First-principles data

amorphous In-Ga-Zn-O (In:Ga:Zn = 2:2:1), O atom (neighbours Ga at 1.89 Å (which has 5 O), In at 2.06 Å (6 O), In at 2.25 Å (5 O)), defect-free, quenched sample 6, 1 eV broadening, energy scale calibrated to ZnO's measured peak
functional: r²SCAN with half a core hole
remark: not checked against measurements; a learned potential made the glass
maximum cross-section σ_max of the 1st of 3 O K-edge absorption peaks: 1.07 Mb
O K-edge XAS peak cross-section (peak 2 of 3): 0.70 Mb
O K-edge XAS peak height (absolute cross section, 3rd of 3 peaks): 0.94 Mb

amorphous In-Ga oxide (In:Ga = 1:5), O atom (neighbours Ga at 1.93 Å (which has 4 O), Ga at 1.96 Å (4 O), Ga at 2.00 Å (5 O); 1.98 Å from the defect) at an O vacancy (charge +2; the missing O was bonded to 3 Ga; nearest metals Ga at 1.8 Å, Ga at 2.0 Å, Ga at 2.3 Å, Ga at 2.5 Å and Ga at 3.2 Å), 1 eV broadening, energy scale calibrated to ZnO's measured peak
functional: r²SCAN with a full core hole
remark: not checked against measurements; a learned potential made the glass; includes a lasting rearrangement of the glass
maximum cross-section σ_max of the 1st of 2 O K-edge absorption peaks: 1.49 Mb
O K-edge XAS peak cross-section (peak 2 of 2): 0.76 Mb

amorphous InGaO_x (In/Ga = 2/1), O atom (of a hydroxyl; neighbours In at 2.26 Å (which has 6 O), In at 2.32 Å (6 O); H at 0.973 Å; 0.97 Å from the defect) at interstitial H (charge +1; as a hydroxyl; nearest metals In at 2.5 Å, Ga at 2.6 Å, In at 2.6 Å, Ga at 2.8 Å and In at 2.8 Å), 1 eV broadening, energy scale calibrated to ZnO's measured peak
functional: r²SCAN with a full core hole
remark: not checked against measurements; a learned potential made the glass
maximum cross-section σ_max of the 1st of 2 O K-edge absorption peaks: 1.27 Mb
O K-edge XAS peak cross-section (peak 2 of 2): 0.94 Mb

amorphous InZnO_x (In/Zn = 5/1), O atom (neighbours In at 2.08 Å (which has 5 O), In at 2.09 Å (5 O), Zn at 2.18 Å (5 O), In at 2.38 Å (5 O); 1.88 Å from the defect) at an O vacancy (charge +2; the missing O was bonded to 2 In and 1 Zn; nearest metals Zn at 2.3 Å, In at 2.3 Å, In at 2.5 Å, Zn at 3.0 Å and Zn at 3.1 Å), 1 eV broadening, energy scale calibrated to ZnO's measured peak
functional: LAK with a full core hole on r²SCAN geometries
remark: not checked against measurements; a learned potential made the glass
maximum cross-section σ_max of the 1st of 3 O K-edge absorption peaks: 1.25 Mb
O K-edge XAS peak cross-section (peak 2 of 3): 0.61 Mb
O K-edge XAS peak height (absolute cross section, 3rd of 3 peaks): 0.53 Mb

amorphous In-Ga-Zn oxide (In:Ga:Zn = 4:1:1), O atom (neighbours Ga at 1.89 Å (which has 5 O), In at 2.27 Å (5 O), In at 2.28 Å (6 O), In at 2.34 Å (7 O)), defect-free, quenched sample 6, 1 eV broadening, energy scale calibrated to ZnO's measured peak
functional: LAK with a full core hole on r²SCAN geometries
remark: not checked against measurements; a learned potential made the glass
maximum cross-section σ_max of the 1st of 2 O K-edge absorption peaks: 1.10 Mb
O K-edge XAS peak cross-section (peak 2 of 2): 0.80 Mb

amorphous Ga-Zn oxide (Ga:Zn = 1:1), O atom (neighbours Ga at 1.88 Å (which has 4 O), Zn at 1.94 Å (4 O), Zn at 1.95 Å (4 O), Ga at 2.32 Å (5 O)), defect-free, quenched sample 5, 1 eV broadening, energy scale calibrated to ZnO's measured peak
functional: r²SCAN with half a core hole
remark: not checked against measurements; a learned potential made the glass
maximum cross-section σ_max of the 1st of 3 O K-edge absorption peaks: 1.30 Mb
O K-edge XAS peak cross-section (peak 2 of 3): 0.66 Mb
O K-edge XAS peak height (absolute cross section, 3rd of 3 peaks): 0.81 Mb

amorphous GaZnO_x (Ga/Zn = 2/1), O atom (neighbours Ga at 1.86 Å (which has 4 O), Zn at 1.99 Å (4 O), Zn at 2.00 Å (4 O), Zn at 2.09 Å (4 O)), defect-free, quenched sample 1, 1 eV broadening, energy scale calibrated to ZnO's measured peak
functional: r²SCAN with a full core hole
remark: not checked against measurements; a learned potential made the glass
maximum cross-section σ_max of the 1st of 3 O K-edge absorption peaks: 1.31 Mb
O K-edge XAS peak cross-section (peak 2 of 3): 0.99 Mb
O K-edge XAS peak height (absolute cross section, 3rd of 3 peaks): 0.35 Mb

amorphous In-Ga-Zn-O (In:Ga:Zn = 2:1:3), O atom (neighbours Zn at 1.93 Å (which has 4 O), Zn at 1.96 Å (4 O), Zn at 2.00 Å (4 O), In at 2.29 Å (5 O); 2.48 Å from the defect) at an O vacancy (charge +2; the missing O was bonded to 1 In, 1 Ga and 2 Zn; nearest metals Zn at 2.1 Å, Zn at 2.1 Å, In at 2.4 Å, Ga at 2.6 Å and In at 3.0 Å), 1 eV broadening, energy scale calibrated to ZnO's measured peak
functional: r²SCAN with half a core hole
remark: not checked against measurements; a learned potential made the glass
maximum cross-section σ_max of the 1st of 2 O K-edge absorption peaks: 1.22 Mb
O K-edge XAS peak cross-section (peak 2 of 2): 0.70 Mb

amorphous GaZnO_x (Ga/Zn = 1/5), O atom (neighbours Ga at 1.84 Å (which has 4 O), Zn at 1.98 Å (4 O), Zn at 2.00 Å (4 O)), defect-free, quenched sample 7, 1 eV broadening, energy scale calibrated to ZnO's measured peak
functional: r²SCAN with a full core hole
remark: not checked against measurements; a learned potential made the glass
maximum cross-section σ_max of the 1st of 2 O K-edge absorption peaks: 1.12 Mb
O K-edge XAS peak cross-section (peak 2 of 2): 0.45 Mb

amorphous In-Ga-Zn-O (In:Ga:Zn = 10:1:1), O atom (neighbours In at 2.07 Å (which has 5 O), In at 2.08 Å (5 O), In at 2.17 Å (6 O); 2.62 Å from the defect) at an O vacancy (charge 0; the missing O was bonded to 3 In and 1 Zn; nearest metals In at 2.1 Å, In at 2.1 Å, Zn at 2.6 Å, In at 2.9 Å and Zn at 3.7 Å), 1 eV broadening, energy scale calibrated to ZnO's measured peak
functional: LAK with a full core hole on r²SCAN geometries
remark: not checked against measurements; a learned potential made the glass
maximum cross-section σ_max of the 1st of 3 O K-edge absorption peaks: 1.00 Mb
O K-edge XAS peak cross-section (peak 2 of 3): 0.75 Mb
O K-edge XAS peak height (absolute cross section, 3rd of 3 peaks): 0.41 Mb

amorphous InGaZnO₄ cooled from the melt at 270 K/ps, O atom (neighbours Ga at 1.87 Å (which has 4 O), Zn at 1.95 Å (4 O), Zn at 2.01 Å (5 O), Zn at 2.43 Å (5 O)), defect-free, quenched sample 6, 1 eV broadening, energy scale calibrated to ZnO's measured peak
functional: r²SCAN with half a core hole
remark: not checked against measurements; a learned potential made the glass
X-ray absorption cross section at the single peak of the oxygen K edge: 1.49 Mb

amorphous In-Ga-Zn-O (In:Ga:Zn = 5:1:6), O atom (neighbours In at 2.08 Å (which has 5 O), In at 2.17 Å (5 O), In at 2.18 Å (5 O), In at 2.32 Å (6 O)), defect-free, quenched sample 6, 1 eV broadening, energy scale calibrated to ZnO's measured peak
functional: LAK with a full core hole on r²SCAN geometries
remark: not checked against measurements; a learned potential made the glass
maximum cross-section σ_max of the 1st of 3 O K-edge absorption peaks: 1.04 Mb
O K-edge XAS peak cross-section (peak 2 of 3): 0.69 Mb
O K-edge XAS peak height (absolute cross section, 3rd of 3 peaks): 0.66 Mb

amorphous In-Ga-Zn-O (In:Ga:Zn = 2:3:1), O atom (neighbours In at 2.09 Å (which has 5 O), In at 2.09 Å (5 O), Ga at 2.09 Å (6 O)), defect-free, quenched sample 4, 1 eV broadening, energy scale calibrated to ZnO's measured peak
functional: r²SCAN with half a core hole
remark: not checked against measurements; a learned potential made the glass
maximum cross-section σ_max of the 1st of 4 O K-edge absorption peaks: 0.85 Mb
O K-edge XAS peak cross-section (peak 2 of 4): 1.14 Mb
O K-edge XAS peak height (absolute cross section, 3rd of 4 peaks): 0.76 Mb
σ_abs at the 4th of 4 O K-edge maxima: 0.48 Mb

amorphous InZnO_x (In/Zn = 1/5), O atom (neighbours Zn at 1.94 Å (which has 4 O), Zn at 1.97 Å (5 O), Zn at 2.10 Å (5 O), In at 2.12 Å (6 O)), defect-free, quenched sample 2, 1 eV broadening, energy scale calibrated to ZnO's measured peak
functional: LAK with a full core hole on r²SCAN geometries
remark: not checked against measurements; a learned potential made the glass
maximum cross-section σ_max of the 1st of 2 O K-edge absorption peaks: 0.93 Mb
O K-edge XAS peak cross-section (peak 2 of 2): 1.00 Mb

amorphous In-Ga-Zn-O (In:Ga:Zn = 1:4:1), O atom (of a hydroxyl; neighbours Ga at 1.84 Å (which has 5 O), Zn at 1.93 Å (4 O); H at 0.993 Å; 0.99 Å from the defect) at interstitial H (charge +1; as a hydroxyl; nearest metals Zn at 2.5 Å, Ga at 2.5 Å, Ga at 2.6 Å, Zn at 2.6 Å and Ga at 2.7 Å), 1 eV broadening, energy scale calibrated to ZnO's measured peak
functional: r²SCAN with half a core hole
remark: not checked against measurements; a learned potential made the glass
X-ray absorption cross section at the single peak of the oxygen K edge: 1.25 Mb

amorphous InZnO_x (In/Zn = 1/2), O atom (neighbours Zn at 1.89 Å (which has 3 O), Zn at 1.96 Å (4 O), Zn at 2.00 Å (4 O), Zn at 2.05 Å (4 O); 3.11 Å from the defect) at an O vacancy (charge 0; the missing O was bonded to 2 In and 2 Zn; nearest metals In at 1.5 Å, Zn at 1.9 Å, Zn at 2.4 Å, In at 2.5 Å and Zn at 2.9 Å), 1 eV broadening, energy scale calibrated to ZnO's measured peak
functional: r²SCAN with a full core hole
remark: not checked against measurements; a learned potential made the glass; includes a lasting rearrangement of the glass
maximum cross-section σ_max of the 1st of 4 O K-edge absorption peaks: 0.88 Mb
O K-edge XAS peak cross-section (peak 2 of 4): 1.11 Mb
O K-edge XAS peak height (absolute cross section, 3rd of 4 peaks): 0.47 Mb
σ_abs at the 4th of 4 O K-edge maxima: 0.38 Mb

amorphous In-Zn oxide (In:Zn = 2:1), O atom (neighbours In at 2.16 Å (which has 6 O), In at 2.19 Å (6 O), In at 2.20 Å (6 O), In at 2.39 Å (5 O)), defect-free, quenched sample 5, 1 eV broadening, energy scale calibrated to ZnO's measured peak
functional: r²SCAN with half a core hole
remark: not checked against measurements; a learned potential made the glass
maximum cross-section σ_max of the 1st of 3 O K-edge absorption peaks: 0.93 Mb
O K-edge XAS peak cross-section (peak 2 of 3): 0.90 Mb
O K-edge XAS peak height (absolute cross section, 3rd of 3 peaks): 0.92 Mb

amorphous In-Ga-Zn oxide (In:Ga:Zn = 1:3:6), O atom (neighbours Ga at 1.81 Å (which has 4 O), Zn at 1.92 Å (5 O), Zn at 1.94 Å (4 O)), defect-free, quenched sample 6, 1 eV broadening, energy scale calibrated to ZnO's measured peak
functional: r²SCAN with a full core hole
remark: not checked against measurements; a learned potential made the glass
maximum cross-section σ_max of the 1st of 3 O K-edge absorption peaks: 1.09 Mb
O K-edge XAS peak cross-section (peak 2 of 3): 1.08 Mb
O K-edge XAS peak height (absolute cross section, 3rd of 3 peaks): 0.46 Mb

amorphous Ga-Zn oxide (Ga:Zn = 1:2), O atom (neighbours Ga at 1.85 Å (which has 4 O), Zn at 2.02 Å (4 O), Zn at 2.03 Å (4 O), Zn at 2.20 Å (4 O); 2.89 Å from the defect) at an O vacancy (charge 0; the missing O was bonded to 2 Ga and 1 Zn; nearest metals Ga at 1.5 Å, Ga at 1.6 Å, Zn at 2.0 Å, Zn at 2.7 Å and Zn at 3.6 Å), 1 eV broadening, energy scale calibrated to ZnO's measured peak
functional: LAK with a full core hole on r²SCAN geometries
remark: not checked against measurements; a learned potential made the glass
maximum cross-section σ_max of the 1st of 3 O K-edge absorption peaks: 0.94 Mb
O K-edge XAS peak cross-section (peak 2 of 3): 0.86 Mb
O K-edge XAS peak height (absolute cross section, 3rd of 3 peaks): 0.51 Mb

amorphous In-Ga-Zn-O (In:Ga:Zn = 2:1:1), O atom (neighbours Ga at 1.82 Å (which has 5 O), In at 2.15 Å (6 O), In at 2.30 Å (6 O), In at 2.53 Å (6 O)), defect-free, quenched sample 8, 1 eV broadening, energy scale calibrated to ZnO's measured peak
functional: r²SCAN with a full core hole
remark: not checked against measurements; a learned potential made the glass
maximum cross-section σ_max of the 1st of 3 O K-edge absorption peaks: 1.21 Mb
O K-edge XAS peak cross-section (peak 2 of 3): 0.82 Mb
O K-edge XAS peak height (absolute cross section, 3rd of 3 peaks): 0.40 Mb

amorphous In-Ga-Zn-O (In:Ga:Zn = 1:2:1), mean spectrum of 8 random O atoms, defect-free, quenched sample 7, 1 eV broadening, energy scale calibrated to ZnO's measured peak
functional: r²SCAN with half a core hole
remark: not checked against measurements; a learned potential made the glass
X-ray absorption cross section at the single peak of the oxygen K edge: 1.11 Mb

amorphous In-Ga-Zn-O (In:Ga:Zn = 3:1:1), O atom (neighbours Ga at 1.90 Å (which has 4 O), Zn at 2.01 Å (4 O), In at 2.17 Å (5 O), In at 2.28 Å (6 O)), defect-free, quenched sample 6, 1 eV broadening, energy scale calibrated to ZnO's measured peak
functional: LAK with a full core hole on r²SCAN geometries
remark: not checked against measurements; a learned potential made the glass
maximum cross-section σ_max of the 1st of 2 O K-edge absorption peaks: 1.47 Mb
O K-edge XAS peak cross-section (peak 2 of 2): 0.66 Mb

amorphous In-Ga-Zn-O (In:Ga:Zn = 1:3:2), O atom (neighbours Zn at 1.92 Å (which has 4 O), Zn at 1.93 Å (4 O), In at 2.05 Å (6 O)), defect-free, quenched sample 6, 1 eV broadening, energy scale calibrated to ZnO's measured peak
functional: LAK with a full core hole on r²SCAN geometries
remark: not checked against measurements; a learned potential made the glass
maximum cross-section σ_max of the 1st of 3 O K-edge absorption peaks: 0.97 Mb
O K-edge XAS peak cross-section (peak 2 of 3): 0.67 Mb
O K-edge XAS peak height (absolute cross section, 3rd of 3 peaks): 0.56 Mb

amorphous In2O3, O atom (neighbours In at 2.14 Å (which has 5 O), In at 2.15 Å (6 O), In at 2.21 Å (5 O), In at 2.38 Å (6 O); 2.42 Å from the defect) at an O vacancy (charge 0; the missing O was bonded to 4 In; nearest metals In at 2.0 Å, In at 2.2 Å, In at 2.5 Å, In at 2.5 Å and In at 3.4 Å), 1 eV broadening, energy scale calibrated to ZnO's measured peak
functional: LAK with a full core hole on r²SCAN geometries
remark: not checked against measurements; a learned potential made the glass; it may ionize in a larger cell
maximum cross-section σ_max of the 1st of 3 O K-edge absorption peaks: 0.91 Mb
O K-edge XAS peak cross-section (peak 2 of 3): 0.58 Mb
O K-edge XAS peak height (absolute cross section, 3rd of 3 peaks): 0.83 Mb